r2SCAN0 gives SrSiO3 [Pm-3m] (remark: without LO-TO splitting) a maximum zone-center phonon frequency (no LO-TO splitting) of 665 cm^-1.